Within r2SCAN meta-GGA, SrRu2O8 (C2/c) is found to have a ρλ figure of merit along the worst transport axis of 99.9 ×10⁻¹⁶ Ω m² and a spin polarization P of the electric current of 100 %. Within r2SCAN meta-GGA, Y3Fe2Ge4 (C2/m) is found to have a ρλ figure of merit along the worst transport axis of 60.4 ×10⁻¹⁶ Ω m².